reaction Pt(CH2CHCH2)2(g) + SiH3N(CH3)2(g) → PtSi(s) + 2 CH3CHCH2(g) + CH3NCH2(g) + H2(g) / rev-vdW-DF2 (remark: this method missed its lab check, putting depositions too far uphill) / ΔE_rxn (electronic): -1.95 eV / thermodynamic driving force as ΔG of reaction at 200 °C, each gas at 1 bar: -3.46 eV / thermodynamic driving force as ΔG of reaction at 300 °C, each gas at 1 bar: -3.76 eV / thermodynamic driving force as ΔG of reaction at 400 °C, each gas at 1 bar: -4.05 eV
the reaction WOCl4(g) + 2 Al(CH3)3(g) → W(s) + 2 Al(CH3)Cl2(g) + CO(g) + 3 CH4(g) / RPBE//rev-vdW-DF2 (remark: this method missed its lab check, putting depositions too far uphill) / ΔE_rxn (electronic): -3.12 eV / thermodynamic driving force as ΔG of reaction at 200 °C, each gas at 1 bar: -4.80 eV / thermodynamic driving force as ΔG of reaction at 300 °C, each gas at 1 bar: -5.14 eV / thermodynamic driving force as ΔG of reaction at 400 °C, each gas at 1 bar: -5.47 eV
reaction 9/13 ZrAl3(s) + Al(CH3)3(g) → 10/13 Al4C3(s) + 9/13 ZrC(s) + 9/2 H2(g) / rev-vdW-DF2 (remark: this method missed its lab check, putting depositions too far uphill) / ΔE_rxn (electronic): 0.05 eV / thermodynamic driving force as ΔG of reaction at 200 °C, each gas at 1 bar: -2.14 eV / thermodynamic driving force as ΔG of reaction at 300 °C, each gas at 1 bar: -2.42 eV / thermodynamic driving force as ΔG of reaction at 400 °C, each gas at 1 bar: -2.72 eV
reaction Cu(hfac)(vtms)(g) → SiO2(s) + Cu(s) + 33/4 C(s) + 7/4 CH4(g) + 6 HF(g), hfac: hexafluoroacetylacetonate, vtms: vinyltrimethylsilane, SiC5H12 / RPBE//rev-vdW-DF2 (remark: this method missed its lab check, putting depositions too far uphill) / ΔE_rxn (electronic): -7.66 eV / thermodynamic driving force as ΔG of reaction at 200 °C, each gas at 1 bar: -11.83 eV / thermodynamic driving force as ΔG of reaction at 300 °C, each gas at 1 bar: -12.64 eV / thermodynamic driving force as ΔG of reaction at 400 °C, each gas at 1 bar: -13.43 eV
reaction Ni(acac)2(g) + 12 N2O(g) → Ni(s) + 6 CO2(g) + 4 CO(g) + 7 H2(g) + 12 N2(g), acac: acetylacetonate / r2SCAN+rVV10//rev-vdW-DF2 (remark: this method missed its lab check, putting depositions too far uphill) / ΔE_rxn (electronic): -20.95 eV / thermodynamic driving force as ΔG of reaction at 200 °C, each gas at 1 bar: -33.85 eV / thermodynamic driving force as ΔG of reaction at 300 °C, each gas at 1 bar: -36.09 eV / thermodynamic driving force as ΔG of reaction at 400 °C, each gas at 1 bar: -38.36 eV
the reaction Pt(acac)2(g) + Si2H6(g) → Pt(s) + 2 SiH3OC(CH3)(CHC(CH3)(O))(g), acac: acetylacetonate / r2SCAN+rVV10//rev-vdW-DF2 (remark: this method missed its lab check, putting depositions too far uphill) / ΔE_rxn (electronic): -2.20 eV / thermodynamic driving force as ΔG of reaction at 200 °C, each gas at 1 bar: -2.27 eV / thermodynamic driving force as ΔG of reaction at 300 °C, each gas at 1 bar: -2.28 eV / thermodynamic driving force as ΔG of reaction at 400 °C, each gas at 1 bar: -2.30 eV
the reaction ZrI4(g) + 3 SiH3CH3(g) → ZrSi2(s) + SiI4(g) + 3 H2(g) + 3 CH4(g) / r2SCAN+rVV10//rev-vdW-DF2 (remark: this method missed its lab check, putting depositions too far uphill) / ΔE_rxn (electronic): -0.49 eV / thermodynamic driving force as ΔG of reaction at 200 °C, each gas at 1 bar: -1.66 eV / thermodynamic driving force as ΔG of reaction at 300 °C, each gas at 1 bar: -1.91 eV / thermodynamic driving force as ΔG of reaction at 400 °C, each gas at 1 bar: -2.16 eV
the reaction MoH2Cp2(g) + 2 SiH4(g) → MoSi2(s) + CpH(g) + 3/2 C2H4(g) + C2H2(g) + 3 H2(g) / optB88-vdW//rev-vdW-DF2 (remark: this method missed its lab check, putting depositions too far uphill) / ΔE_rxn (electronic): 0.72 eV / thermodynamic driving force as ΔG of reaction at 200 °C, each gas at 1 bar: -1.62 eV / thermodynamic driving force as ΔG of reaction at 300 °C, each gas at 1 bar: -2.11 eV / thermodynamic driving force as ΔG of reaction at 400 °C, each gas at 1 bar: -2.60 eV
reaction 2 Ni(CH2CHCH2)2(g) + 3 Al(CH3)3(g) → Ni2Al3(s) + 4 CH3CHCH2(g) + 13/4 C2H4(g) + 5/2 CH4(g) / r2SCAN+rVV10//rev-vdW-DF2 (remark: this method missed its lab check, putting depositions too far uphill) / ΔE_rxn (electronic): -4.65 eV / thermodynamic driving force as ΔG of reaction at 200 °C, each gas at 1 bar: -7.01 eV / thermodynamic driving force as ΔG of reaction at 300 °C, each gas at 1 bar: -7.52 eV / thermodynamic driving force as ΔG of reaction at 400 °C, each gas at 1 bar: -8.01 eV
overall reaction 5 MoI4(g) + 16 SiH2I2(g) ⟶ Mo5Si3(s) + 13 SiI4(g) + 16 H2(g) / r2SCAN+rVV10//rev-vdW-DF2 (remark: this method missed its lab check, putting depositions too far uphill) / ΔE_rxn (electronic): -10.43 eV / thermodynamic driving force as ΔG of reaction at 200 °C, each gas at 1 bar: -12.54 eV / thermodynamic driving force as ΔG of reaction at 300 °C, each gas at 1 bar: -12.89 eV / thermodynamic driving force as ΔG of reaction at 400 °C, each gas at 1 bar: -13.27 eV
reaction MoF6(g) + 3/2 SiHCl3(g) + 3/2 H2(g) → Mo(s) + 3/2 SiF4(g) + 9/2 HCl(g) / r2SCAN+rVV10//rev-vdW-DF2 (remark: this method missed its lab check, putting depositions too far uphill) / ΔE_rxn (electronic): -2.96 eV / thermodynamic driving force as ΔG of reaction at 200 °C, each gas at 1 bar: -4.25 eV / thermodynamic driving force as ΔG of reaction at 300 °C, each gas at 1 bar: -4.51 eV / thermodynamic driving force as ΔG of reaction at 400 °C, each gas at 1 bar: -4.78 eV
reaction TaH3Cp2(g) + 2 SiCl4(g) + 25/6 H2(g) → TaSi2(s) + 10/3 CH3CCH(g) + 8 HCl(g) / optB88-vdW//rev-vdW-DF2 (remark: this method missed its lab check, putting depositions too far uphill) / ΔE_rxn (electronic): 10.20 eV / thermodynamic driving force as ΔG of reaction at 200 °C, each gas at 1 bar: 6.49 eV / thermodynamic driving force as ΔG of reaction at 300 °C, each gas at 1 bar: 5.72 eV / thermodynamic driving force as ΔG of reaction at 400 °C, each gas at 1 bar: 4.95 eV
reaction 2 MoOCl4(g) + 3 N2H4(g) → Mo2N(s) + 5/2 N2(g) + 8 HCl(g) + 2 H2O(g) / r2SCAN+rVV10//rev-vdW-DF2 (remark: this method missed its lab check, putting depositions too far uphill) / ΔE_rxn (electronic): 0.08 eV / thermodynamic driving force as ΔG of reaction at 200 °C, each gas at 1 bar: -5.85 eV / thermodynamic driving force as ΔG of reaction at 300 °C, each gas at 1 bar: -6.86 eV / thermodynamic driving force as ΔG of reaction at 400 °C, each gas at 1 bar: -7.88 eV
reaction Ni(tmeda)Cl2(g) + 3/2 [Al(N(CH3)2)3]2(g) → NiAl(s) + 2 Al(N(CH3)2)2Cl(g) + tmeda(g) + 5 CH3NCH2(g) + 5/2 H2(g), tmeda: tetramethylethylenediamine / RPBE//rev-vdW-DF2 (remark: this method missed its lab check, putting depositions too far uphill) / ΔE_rxn (electronic): 3.94 eV / thermodynamic driving force as ΔG of reaction at 200 °C, each gas at 1 bar: -3.56 eV / thermodynamic driving force as ΔG of reaction at 300 °C, each gas at 1 bar: -4.90 eV / thermodynamic driving force as ΔG of reaction at 400 °C, each gas at 1 bar: -6.23 eV
the reaction Ru(acac)2(CO)2(g) + 11 CH3CH2OH(g) → Ru(s) + 11 CH3CHO(g) + 6 C2H4(g) + 6 H2O(g), acac: acetylacetonate / RPBE//rev-vdW-DF2 (remark: this method missed its lab check, putting depositions too far uphill) / ΔE_rxn (electronic): 6.60 eV / thermodynamic driving force as ΔG of reaction at 200 °C, each gas at 1 bar: -3.35 eV / thermodynamic driving force as ΔG of reaction at 300 °C, each gas at 1 bar: -5.12 eV / thermodynamic driving force as ΔG of reaction at 400 °C, each gas at 1 bar: -6.87 eV
reaction Co(tmeda)Cl2(g) + 3 Al(CH3)3(g) → CoAl(s) + 2 AlCl(g) + 13/2 C2H4(g) + 2 HCN(g) + 15/2 H2(g), tmeda: tetramethylethylenediamine / r2SCAN+rVV10//rev-vdW-DF2 (remark: this method missed its lab check, putting depositions too far uphill) / ΔE_rxn (electronic): 13.10 eV / thermodynamic driving force as ΔG of reaction at 200 °C, each gas at 1 bar: 2.77 eV / thermodynamic driving force as ΔG of reaction at 300 °C, each gas at 1 bar: 0.99 eV / thermodynamic driving force as ΔG of reaction at 400 °C, each gas at 1 bar: -0.78 eV
reaction Ru(C6H6)(chd)(g) + Al(CH3)3(g) → RuAl(s) + 37/18 C6H6(g) + 8/3 CH4(g), chd: 1,3-cyclohexadiene / rev-vdW-DF2 (remark: this method missed its lab check, putting depositions too far uphill) / ΔE_rxn (electronic): -3.95 eV / thermodynamic driving force as ΔG of reaction at 200 °C, each gas at 1 bar: -5.40 eV / thermodynamic driving force as ΔG of reaction at 300 °C, each gas at 1 bar: -5.69 eV / thermodynamic driving force as ΔG of reaction at 400 °C, each gas at 1 bar: -5.97 eV
reaction Ti(N(CH3)2)2Cl2(g) + 3 SiH3Cl(g) → TiSi2(s) + 2 CH3NCH2(g) + SiCl2(g) + 4 H2(g) + 3 HCl(g) / RPBE//rev-vdW-DF2 (remark: this method missed its lab check, putting depositions too far uphill) / ΔE_rxn (electronic): 6.00 eV / thermodynamic driving force as ΔG of reaction at 200 °C, each gas at 1 bar: 1.92 eV / thermodynamic driving force as ΔG of reaction at 300 °C, each gas at 1 bar: 1.19 eV / thermodynamic driving force as ΔG of reaction at 400 °C, each gas at 1 bar: 0.45 eV
reaction 7 AlH3(N(CH3)3)(g) + 3 [CuI]3(g) → Cu9Al4(s) + 3 AlI3(g) + 7 N(CH3)3(g) + 21/2 H2(g) / rev-vdW-DF2 (remark: this method missed its lab check, putting depositions too far uphill) / ΔE_rxn (electronic): -9.82 eV / thermodynamic driving force as ΔG of reaction at 200 °C, each gas at 1 bar: -15.71 eV / thermodynamic driving force as ΔG of reaction at 300 °C, each gas at 1 bar: -16.85 eV / thermodynamic driving force as ΔG of reaction at 400 °C, each gas at 1 bar: -18.00 eV
reaction Rh(EtCp)(chd)(g) + 17/2 H2(g) → Rh(s) + C6H6(g) + 7 CH4(g), chd: 1,3-cyclohexadiene / optB88-vdW//rev-vdW-DF2 (remark: this method missed its lab check, putting depositions too far uphill) / ΔE_rxn (electronic): -7.44 eV / thermodynamic driving force as ΔG of reaction at 200 °C, each gas at 1 bar: -5.96 eV / thermodynamic driving force as ΔG of reaction at 300 °C, each gas at 1 bar: -5.89 eV / thermodynamic driving force as ΔG of reaction at 400 °C, each gas at 1 bar: -5.79 eV
reaction TiCpCl3(g) + 17 AlH(CH3)2(g) → TiAl(s) + 13 Al(CH3)3(g) + 3 AlCl(g) + 7/2 H2(g) / optB88-vdW//rev-vdW-DF2 (remark: this method missed its lab check, putting depositions too far uphill) / ΔE_rxn (electronic): -4.82 eV / thermodynamic driving force as ΔG of reaction at 200 °C, each gas at 1 bar: -4.18 eV / thermodynamic driving force as ΔG of reaction at 300 °C, each gas at 1 bar: -4.25 eV / thermodynamic driving force as ΔG of reaction at 400 °C, each gas at 1 bar: -4.30 eV
reaction Sc(N(CH3)2)3(g) + SiH4(g) → ScSi(s) + 3 CH3NCH2(g) + 7/2 H2(g) / r2SCAN+rVV10//rev-vdW-DF2 (remark: this method missed its lab check, putting depositions too far uphill) / ΔE_rxn (electronic): 2.99 eV / thermodynamic driving force as ΔG of reaction at 200 °C, each gas at 1 bar: -0.31 eV / thermodynamic driving force as ΔG of reaction at 300 °C, each gas at 1 bar: -0.89 eV / thermodynamic driving force as ΔG of reaction at 400 °C, each gas at 1 bar: -1.48 eV
reaction Ti(N(CH3)2)3Cp(g) + SiCl4(g) + 8 H2(g) → TiSi(s) + 3 HCN(g) + 8 CH4(g) + 4 HCl(g) / RPBE//rev-vdW-DF2 (remark: this method missed its lab check, putting depositions too far uphill) / ΔE_rxn (electronic): -0.96 eV / thermodynamic driving force as ΔG of reaction at 200 °C, each gas at 1 bar: -4.71 eV / thermodynamic driving force as ΔG of reaction at 300 °C, each gas at 1 bar: -5.57 eV / thermodynamic driving force as ΔG of reaction at 400 °C, each gas at 1 bar: -6.40 eV
reaction 5 Al(CH3CH(CH2)CH3)3(g) + Ni(tmeda)Cl2(g) → NiAl3(s) + 2 AlCl(g) + 11 CH3C(CH2)CH3(g) + 6 CH3CCH(g) + C2H2(g) + 2 HCN(g) + 35/2 H2(g), tmeda: tetramethylethylenediamine / r2SCAN+rVV10//rev-vdW-DF2 (remark: this method missed its lab check, putting depositions too far uphill) / ΔE_rxn (electronic): 35.65 eV / thermodynamic driving force as ΔG of reaction at 200 °C, each gas at 1 bar: 7.14 eV / thermodynamic driving force as ΔG of reaction at 300 °C, each gas at 1 bar: 2.24 eV / thermodynamic driving force as ΔG of reaction at 400 °C, each gas at 1 bar: -2.69 eV